DFT results

formula	space group	method	result
Bi2PdO4	P4/ncc	GW (G₀W₀@HSE06)	computed least direct gap 2.45 eV; quasiparticle weight at valence top 0.78; quasiparticle weight at conduction bottom 0.81; computed band gap with spin-orbit coupling 1.79 eV; computed least direct gap with spin-orbit coupling 2.43 eV
cubic NbO<sub>6</sub>Rb<sub>2</sub>U	Fm-3m	r2SCAN+U	computed least direct gap 2.36 eV; computed band gap with spin-orbit coupling 2.10 eV
monoclinic Ge<sub>2</sub>O<sub>6</sub>Ti	C2/c	HSE06 hybrid DFT	computed least direct gap 5.19 eV; computed band gap with spin-orbit coupling 5.13 eV
monoclinic AgO<sub>8</sub>OsP<sub>2</sub>	C2/m	HSE06 hybrid DFT	computed least direct gap 1.61 eV
triclinic C<sub>15</sub>H<sub>10</sub>Br<sub>2</sub>O	P-1	HSE06 hybrid DFT	computed least direct gap 4.79 eV; computed band gap with spin-orbit coupling 4.75 eV
PbPu2Cl8	C2/m	HSE06 hybrid DFT	computed least direct gap 3.50 eV
monoclinic F<sub>7</sub>Fe<sub>4</sub>O	Cm	HSE06 hybrid DFT	computed least direct gap 3.05 eV
monoclinic K<sub>2</sub>S<sub>6</sub>Sc<sub>2</sub>Zr	C2/m	HSE06 hybrid DFT	computed least direct gap 3.08 eV; computed band gap with spin-orbit coupling 2.42 eV
RbCdNiCl6	C2	HSE06 hybrid DFT	computed least direct gap 1.57 eV
C19H15NOS2	P21	HSE06 hybrid DFT	computed least direct gap 4.10 eV; computed band gap with spin-orbit coupling 4.05 eV
monoclinic AuS<sub>3</sub>SrY	P2<sub>1</sub>/m	HSE06 hybrid DFT	computed least direct gap 0.88 eV; computed band gap with spin-orbit coupling 0.84 eV; computed least direct gap with spin-orbit coupling 0.84 eV
monoclinic Cl<sub>6</sub>CrCuRb	C2	HSE06 hybrid DFT	computed least direct gap 2.88 eV